- a-InGaO (In:Ga = 1:1), Ga atom (bonded to 5 O; 3.69 Å from the defect) at an O vacancy holding one H (charge +1; as H on metal; the missing O was bonded to 3 Ga; nearest metals Ga at 1.7 Å, Ga at 2.0 Å, Ga at 2.3 Å, Ga at 3.3 Å and In at 3.5 Å): DFT-r2SCAN (remark: not checked against measurements; a learned potential made the glass; without the cell's charged background, about 0.2 eV higher per unit of positive charge; with the core hole its sign may differ) Ga 1s binding energy shift without final-state effects, relative to the Ga average in the defect-free film -0.07 eV, Ga 1s binding energy shift without final-state effects, relative to the same atom in the absence of the defect 0.17 eV
- bare (100) surface of ZrN, ordered monolayer of the thiol C6H6S (R-SH → RS* + ½ H2, R = phenyl), molecular coverage 4.77 nm⁻², 2 per periodic cell: optB88-vdW on rev-vdW-DF2 geometries (remark: not checked against measurements) grafting energy per molecule from the vapour onto the ungrafted surface (favourable when negative) -2.27 eV
- clean (10-10) surface of AlN, Al atom (in C4H10Al; bonded to 2 C, and to 2 N of the surface) of reacted AlEt3 (split into C4H10Al (on Al and N) and C2H5 (on Al)), at a coverage of 1.08/nm²: r²SCAN+rVV10 (remark: other products may be lower) smallest bonded Al–C distance 1.98 Å, max. Al-C bond distance 2.17 Å, minimum Al–N bond distance to the substrate 1.92 Å, longest Al–N(surf) bond length 1.99 Å, perpendicular height above the outermost heavy atom of the adsorbate-free substrate 1.4 Å
- diamond (carbon), substitutional Ag, charge -1, spin 1, about C3v symmetry, nucleus: Ag with 12 C at 1.89 to 2.57 Å, part of the defect and with the most spin: DD-PBE0 on HSE06 geometries spin-up minus spin-down electron count in the atom's Voronoi cell 0.404 electrons